Computed values

compound, space group, theory, result
SrCu4Zn4, I4/m, r²SCAN, closest Cu–Cu contact distance 2.37 angstrom; shortest Cu–Zn distance 2.43 angstrom; shortest Sr–Zn distance 3.29 angstrom
YIrIn2, Cmcm, r²SCAN, shortest Ir–In distance 2.76 angstrom; shortest Y–Ir distance 2.98 angstrom
monoclinic PbSeO4, -, r²SCAN, shortest Se–O distance 1.64 angstrom; shortest Pb–O distance 2.56 angstrom
Ta3W2Ir, P4/mmm, r²SCAN, shortest Ta–W distance 2.76 angstrom; shortest Ta–Ir distance 2.79 angstrom
KNiScCl6, P312, r²SCAN+U+rVV10, shortest Ni–Cl distance 2.42 angstrom; shortest Sc–Cl distance 2.49 angstrom; shortest K–Cl distance 3.07 angstrom
CuZr2Se4, Fd-3m, r²SCAN, shortest Cu–Se distance 2.38 angstrom; shortest Zr–Se distance 2.71 angstrom
La2Au4ZnSi3, P-4m2, r²SCAN, shortest Au–Si distance 2.46 angstrom; shortest Au–Zn distance 2.56 angstrom; shortest La–Si distance 3.31 angstrom
CoPd3, Imm2, r²SCAN, shortest Co–Pd distance 2.63 angstrom
ordered Cs1.5K0.5Te, P-4m2, r²SCAN+rVV10, shortest Cs–Te distance 3.72 angstrom; shortest K–Te distance 3.72 angstrom
Y5Ag4In, P4/mmm, r²SCAN, shortest Y–Ag distance 3.14 angstrom; shortest Y–In distance 3.26 angstrom
Ru2IrGa3, P4/mmm, r²SCAN, shortest Ru–Ga distance 2.57 angstrom; shortest Ir–Ga distance 2.63 angstrom
Sr3ReH7, P63/mmc, r²SCAN, shortest Re–H distance 1.80 angstrom; shortest Sr–H distance 2.43 angstrom
La5Al2, Ibam, r²SCAN, shortest La–Al distance 3.22 angstrom
La5In2Ga, Pbam, r²SCAN, shortest La–Ga distance 3.11 angstrom; shortest La–In distance 3.32 angstrom
Rb2EuCl5, Pnma, r²SCAN+rVV10, shortest Eu–Cl distance 2.70 angstrom; shortest Rb–Cl distance 3.23 angstrom
CaMo2Ge2C, P4/mmm, r²SCAN, shortest Mo–C distance 2.10 angstrom; closest Ge–Ge contact distance 2.46 angstrom; shortest Ca–C distance 2.83 angstrom